First-principles data

According to r²SCAN+rVV10, interstitial Ru in zinc-blende InP (space group F-43m) (remark: this charge state isn't settled) has a Bader charge on Ru for defect charge state q = +2 of 0.01 e and a Bader charge on Ru for defect charge state q = +1 of 0.07 e.
At the r²SCAN level, Ru on Al's site in zinc-blende AlP (space group F-43m) (remark: this charge state isn't settled) shows a Bader charge on Ru for defect charge state q = -1 of 0.17 e.
According to r²SCAN, Ru_i in zinc-blende CdS has a Bader charge on Ru for defect charge state q = +3 of 0.87 e, a Bader charge on Ru for defect charge state q = +2 of 0.67 e, a Bader charge on Ru for defect charge state q = +1 of 0.41 e and a Bader charge on Ru for defect charge state q = 0 of 0.16 e.
According to r²SCAN, Ru on Nb's site in ferroelectric LiNbO3 (space group R3c) has a Bader charge on Ru for defect charge state q = +3 of 2.53 e, a Bader charge on Ru for defect charge state q = +2 of 2.42 e, a Bader charge on Ru for defect charge state q = +1 of 2.30 e, a Bader charge on Ru for defect charge state q = 0 of 2.18 e, a Bader charge on Ru for defect charge state q = -1 of 1.95 e and a Bader charge on Ru for defect charge state q = -2 of 1.71 e.
At the r²SCAN+rVV10 level, Ru_i in ordered In0.75Al0.25As (space group P-43m) (an ordered alloy) shows a Bader charge on Ru for defect charge state q = +2 of -0.01 e, a Bader charge on Ru for defect charge state q = +1 of -0.15 e and a Bader charge on Ru for defect charge state q = 0 of -0.28 e.
According to r²SCAN+rVV10, Ru_i in 2H-WSe2 (remark: this charge state isn't settled) has a Bader charge on Ru for defect charge state q = 0 of 0.20 e.
According to r²SCAN+rVV10, Ru_i in rhombohedral Sb2Te3 (space group R-3m) has a Bader charge on Ru for defect charge state q = +1 of 0.00 e and a Bader charge on Ru for defect charge state q = -2 of -0.38 e.
According to r²SCAN+rVV10, the added Ru atom (originally bonded to 3 Ru) carrying 1 hfac on Ru(0001) surface with an adatom (1.57 nm² cell) (remark: its electronic state is in doubt) has a Bader charge q of the ruthenium atom of 0.35 e, a total ligand charge from Bader analysis of -1.49 e, a Δz(Ru), outward positive of -0.02 Å, a shortest bond distance from the Ru atom to the surface of 2.25 Å and a residual coordination number of the Ru atom to the surface of 3.
At the r²SCAN level, Ru_i in diamond cubic Si (remark: may be far off, from a poor partition) shows a Bader charge on Ru for defect charge state q = +1 of -0.39 e, a Bader charge on Ru for defect charge state q = 0 of -0.42 e and a Bader charge on Ru for defect charge state q = -1 of -0.52 e.
At the r²SCAN+rVV10 level, Ru_i in As2Se3 (space group C2/m) (remark: the guest may have taken a host atom's site) shows a Bader charge on Ru for defect charge state q = +3 of 0.52 e.
According to r²SCAN, Ru_B in c-BN has a Bader charge on Ru for defect charge state q = +2 of 1.49 e, a Bader charge on Ru for defect charge state q = +1 of 1.26 e, a Bader charge on Ru for defect charge state q = 0 of 1.06 e, a Bader charge on Ru for defect charge state q = -1 of 0.83 e and a Bader charge on Ru for defect charge state q = -2 of 0.60 e.
At the r²SCAN level, interstitial Ru in rutile GeO2 (space group P42/mnm) shows a Bader charge on Ru for defect charge state q = +4 of 1.78 e, a Bader charge on Ru for defect charge state q = +3 of 1.44 e and a Bader charge on Ru for defect charge state q = +2 of 1.09 e.